Calculated properties

Compound & Symmetry & Case & Method & Remark & Result \\
\hline
Ca2Pd4InSn & P-3m1 & (10-10) surface, 11.8 Å film & GGA-PBEsol & - & work function Φ 3.48 eV \\
WPt & Amm2, no. 38 & iridium replacing platinum (next to 4 Pt and 8 W), substitution level 1/18 & r2SCAN+rVV10 & - & energy of substitution 0.07 eV \\
Ni$_{5}$Si$_{3}$ & P6$_{3}$/mcm, no. 193 & - & AM05 & - & density of states N(E) averaged over approximately E$_{F}$ ± 0.4 eV 0.373 states/eV per atom \\
CsCu$_{4}$S$_{3}$ & P4/mmm, no. 123 & neutral vacancy on the copper sublattice, periodic cell with 32 atoms & r²SCAN & - & average outward displacement of the defect's nearest neighbors -0.002 Å; maximum host-atom displacement Δr$_{max}$ 0.164 Å \\
ditantalum silicide (Ta$_{2}$Si) & I4/mcm, no. 140 & (100) slab, 6.1 Å slab & r²SCAN & - & work function Φ 3.86 eV \\
Ta$_{2}$Nb$_{3}$VC$_{3}$ & P3m1, no. 156 & neutral vacancy on the vanadium sublattice, 36-atom cell, chemical potentials of the pure elements & r²SCAN & - & formation enthalpy 4.63 eV \\
Y$_{6}$In$_{2}$CO & Fm$\bar{3}$m, no. 225 & neutral native indium interstitial, 30-atom cell, chemical potentials of the pure elements & HSE & doubtful: it includes the strain energy of another functional's geometry & formation enthalpy 3.96 eV \\
Ce$_{3}$Pt$_{3}$Bi$_{4}$ & I$\bar{4}$3d, no. 220 & silicon replacing bismuth, substitution level 1/16 & r²SCAN & doubtful: the moment doesn't fit the electron count, so bands are partly filled on this k-mesh & total spin magnetic moment of the cell 2.157 μB; largest local spin magnetic moment μ$_{spin}$ 0.771 μB \\